MgNbPd$_{6}$(101) (P4/mmm) (top layer half a plane of MgPd, then 2 Pd) was studied in r2SCAN, where its work function equals 4.2 eV.